Simulation summary

1. CaFeF4 (C2/c): r2SCAN+U shifted to the HSE06 gap refractive index n for 589 nm light polarised almost normal to the a–b plane 1.51, real part of the refractive index for E ∥ b at 589 nm 1.51, n (λ = 589 nm, E at 4° to a) 1.53
2. monoclinic Ba3Sn2As4 (No. 15): r2SCAN+rVV10 shifted to the HSE06 gap real part of the refractive index for E ∥ b at 589 nm 3.74, principal index of refraction at λ = 589 nm with vibration direction 6° from c 3.82, RI at 589 nm (almost normal to the bc plane) 3.93